When Sr3CaSe8 [P2, No. 3] is calculated with HSE06 hybrid DFT, the alloy formation enthalpy from the C2/c parent compounds SrSe2 and CaSe2 is 3.654 meV per atom.